First-principles data

Ru4WTi5 (P4/mmm) (on the lattice of V5WRu4) was studied in MS1, where its average DOS within approximately ±0.2 eV of the Fermi level equals 0.435 states/eV per atom.